Formula, Space group, System, Theory, Remark, Result
Ni1 Rh3, Pm-3m, -, PBEsol, -, compression modulus 270 GPa
Cs2RbK2LiBi2, R3m, -, MACE-MPA-0 (machine-learned potential), -, formation enthalpy -0.38 eV atom⁻¹
Ga3 Pt1 Sr1(1 0 0) surface, Cmcm, thickness t = 6.3 Å, PBEsol, -, workfunction 4.03 eV
Cu6 Mn1 Se8 W1, P-4m2, "neutral Se self-interstitial, 32-site supercell", r2SCAN, -, displacement d_max of the most displaced host atom 1.149 Å
Al5 Co2, P63/mmc, "Fe on the Al site (next to 6 Al and 6 Co), 1/20 substitution", HSE06, -, density of states within about 0.4 eV of the Fermi energy 0.203 states/eV per atom; spin polarisation near the Fermi level -5.27 %; total magnetic moment per cell 5.702 μB; maximum spin magnetic moment on a single atom 3.207 μB
Ti2CrIr, P4/mmm, "Mn substituting for Cr, 12.5% Mn", r2SCAN, doubtful, total magnetic moment per cell 6.04 μB
Mn4 Si2 Y1, Cmmm, "neutral Y self-interstitial, 28-site supercell", PBEsol, -, density of states within about 0.4 eV of the Fermi energy 0.684 states/eV per atom
La4InCl5, P-1, "neutral Cl interstitial, 30-atom cell, from the pure elements", PBEsol, -, E_form -3.01 eV
V5S8, C2/m, "Mo substituting for V (site 2 of 3), 1 in 10", PBEsol, -, energy of substitution 0.45 eV
W2MoS4Te2, Cm, "sheet, 2 layers", LDA, doubtful, conduction band minimum below the vacuum level 3.56 eV
Pd1 Ta1 Zn2(1 1 0) surface, P4/mmm, thickness t = 10.1 Å, WC, -, density of states within about 0.2 eV of the Fermi energy 0.600 states/eV per atom
Ba2Pd6GaAl, R-3, "(11-20) surface, 6.6 Å film", HSE06, -, computed VBM–CBM gap 0.00 eV
half-Heusler TiIrAs(1 1 0) surface, F-43m, thickness t = 6.2 Å, HISS+SOC, -, conduction band minimum below the vacuum level 4.03 eV
Ba3CaRh2O9, P-3m1, "C substituting for O (next to 1 Rh), 1 in 18", r2SCAN+rVV10, -, density of states within about 0.4 eV of the Fermi energy 0.270 states/eV per atom; spin polarisation near the Fermi level -79.47 %; total magnetic moment per cell 5.999 μB; maximum spin magnetic moment on a single atom 1.030 μB
As2 Ir1 La1 Rh1, Cmme, "P on the As site (4-fold site), 1/12 substitution", r2SCAN+SOC, -, density of states within about 0.4 eV of the Fermi energy 0.558 states/eV per atom
Ga2 La1 Pd5 Y1, P4/mmm, "Cd on the Ga site, 1/8 substitution", HSE06, -, density of states within about 0.4 eV of the Fermi energy 0.410 states/eV per atom